Q: What does r2SCAN+rVV10 and r2SCAN give for TeSe3O (P1, No. 1) (remark: signs depend on the cell's orientation)?
A: The piezoelectric coefficient e21 is -0.14 C/m2, the piezoelectric coefficient e22 is 0.94 C/m2, the piezoelectric coefficient e23 is 0.80 C/m2, the piezoelectric coefficient e24 is 0.25 C/m2, the piezoelectric coefficient e25 is -0.09 C/m2 and the piezoelectric coefficient e26 is 0.20 C/m2.

Q: What does DFT (r2SCAN) give for GaInAg2S4 (I-4, No. 82) (remark: signs depend on the cell's orientation)?
A: The piezoelectric coefficient e14 is 0.35 C/m2, the piezoelectric coefficient e15 is -0.02 C/m2, the piezoelectric coefficient e31 is -0.04 C/m2 and the piezoelectric coefficient e36 is 0.20 C/m2.

Q: What does DFT (r2SCAN) give for ZnGa2GeN4 (I-42m) (remark: signs depend on the cell's orientation)?
A: The piezoelectric coefficient e14 is -0.38 C/m2 and the piezoelectric coefficient e36 is -0.35 C/m2.

Q: What does DFT (r2SCAN) give for AuGeAs (C2, No. 5) (remark: signs depend on the cell's orientation)?
A: The piezoelectric coefficient e14 is -0.08 C/m2, the piezoelectric coefficient e16 is 0.11 C/m2, the piezoelectric coefficient e21 is 0.03 C/m2, the piezoelectric coefficient e22 is 0.11 C/m2, the piezoelectric coefficient e23 is 0.04 C/m2 and the piezoelectric coefficient e25 is -0.15 C/m2.

Q: What does r2SCAN+rVV10 and r2SCAN give for niobium oxydibromide (C2, No. 5) (remark: signs depend on the cell's orientation)?
A: The piezoelectric coefficient e14 is 0.03 C/m2, the piezoelectric coefficient e16 is -0.02 C/m2, the piezoelectric coefficient e21 is 0.03 C/m2, the piezoelectric coefficient e22 is -5.36 C/m2, the piezoelectric coefficient e23 is 0.12 C/m2 and the piezoelectric coefficient e25 is -0.02 C/m2.

Q: What does r2SCAN+U and HSE06 give for VSnMg2O6 (P1, No. 1) (remark: signs depend on the cell's orientation)?
A: The piezoelectric coefficient e31 is 0.29 C/m2, the piezoelectric coefficient e32 is 0.14 C/m2, the piezoelectric coefficient e33 is 0.61 C/m2, the piezoelectric coefficient e34 is -0.11 C/m2, the piezoelectric coefficient e35 is 0.55 C/m2 and the piezoelectric coefficient e36 is -0.40 C/m2.

Task: estimate the DFT (r2SCAN) result for Ga7AlP8 (F-43m) (remark: signs depend on the cell's orientation).
Answer: piezoelectric coefficient e14 0.12 C/m2

Q: What does DFT (r2SCAN) give for CdBeSe2 (Pmc21) (remark: signs depend on the cell's orientation)?
A: The piezoelectric coefficient e15 is -0.08 C/m2, the piezoelectric coefficient e24 is -0.09 C/m2, the piezoelectric coefficient e31 is -0.07 C/m2, the piezoelectric coefficient e32 is -0.13 C/m2 and the piezoelectric coefficient e33 is 0.10 C/m2.

Q: What does r2SCAN+rVV10 and r2SCAN give for AlGaCu2Te4 (I-42m, No. 121) (remark: signs depend on the cell's orientation)?
A: The piezoelectric coefficient e14 is 0.07 C/m2 and the piezoelectric coefficient e36 is 0.08 C/m2.

Q: What does r2SCAN+rVV10 and r2SCAN give for BeMgTe2 (Pmn21, No. 31) (remark: signs depend on the cell's orientation)?
A: The piezoelectric coefficient e15 is -0.03 C/m2, the piezoelectric coefficient e24 is 0.02 C/m2, the piezoelectric coefficient e31 is 0.01 C/m2, the piezoelectric coefficient e32 is -0.01 C/m2 and the piezoelectric coefficient e33 is -0.10 C/m2.

Q: What does DFT (r2SCAN) give for Li10B14O25Cl2 (F23, No. 196) (remark: signs depend on the cell's orientation)?
A: The piezoelectric coefficient e14 is 0.12 C/m2.

Q: What does DFT (r2SCAN) give for Nb7TaLi8O24 (R3, No. 146) (remark: signs depend on the cell's orientation)?
A: The piezoelectric coefficient e11 is 0.01 C/m2, the piezoelectric coefficient e14 is 0.01 C/m2, the piezoelectric coefficient e15 is -3.66 C/m2, the piezoelectric coefficient e22 is 2.45 C/m2, the piezoelectric coefficient e31 is -0.38 C/m2 and the piezoelectric coefficient e33 is -1.74 C/m2.

Task: estimate the r2SCAN+U and HSE06 result for Ca3Fe2TiO8 (P21) (remark: signs depend on the cell's orientation).
Answer: piezoelectric coefficient e34 0.16 C/m2 and piezoelectric coefficient e36 0.01 C/m2

Task: estimate the DFT (r2SCAN) result for AlPt2Ti2Sb (I-42d, No. 122) (remark: signs depend on the cell's orientation).
Answer: piezoelectric coefficient e14 0.22 C/m2 and piezoelectric coefficient e36 0.27 C/m2

Task: estimate the DFT (r2SCAN) result for Lu3Y13O24 (C2) (remark: signs depend on the cell's orientation).
Answer: piezoelectric coefficient e14 0.01 C/m2, piezoelectric coefficient e16 -0.01 C/m2, piezoelectric coefficient e21 0.01 C/m2, piezoelectric coefficient e22 0.01 C/m2, piezoelectric coefficient e23 0.03 C/m2 and piezoelectric coefficient e25 0.00 C/m2

Q: What does DFT (r2SCAN) give for SrCa2Te3O9 (P21, No. 4) (remark: signs depend on the cell's orientation)?
A: The piezoelectric coefficient e14 is 0.06 C/m2, the piezoelectric coefficient e16 is -0.09 C/m2, the piezoelectric coefficient e21 is -0.13 C/m2, the piezoelectric coefficient e22 is 0.14 C/m2, the piezoelectric coefficient e23 is -0.05 C/m2 and the piezoelectric coefficient e25 is 0.06 C/m2.